HfSiO4 (I41/amd), B on Si's site next to P on Si's site, charge 0, atom: B with 4 O at 1.50 to 1.51 Å, part of the defect
functional: r²SCAN
B Bader charge q (ground state): 2.38 e

BN (F-43m), C on N's site next to C on N's site, charge 0, atom: B with 2 N at 1.51 Å and 2 C at 1.63 Å, 1.6 Å from the defect
functional: r²SCAN
B Bader charge q (ground state): 1.98 e
Δq<sub>Bader</sub>(B) relative to the pristine bulk: -0.21 e

divanadium nitride (V<sub>2</sub>N) (P-31m), B interstitial, a further low-energy site, B surrounded by 6 V and 2 N, offset 1.96 Å from the closest undisplaced V position
functional: r²SCAN
B Bader charge: -1.31 e
V<sub>Bader</sub>(B): 9.7 Å3

Ru<sub>2</sub>Al<sub>3</sub> (I4/mmm), interstitial B (B<sub>i</sub>) diffusion, 2D migration within the (001) plane, highest saddle point, B with 2 Ru + 3 Al neighbours, host Al relaxed off-site
functional: r²SCAN
B Bader charge: -0.60 e
V<sub>Bader</sub>(B): 9.7 Å3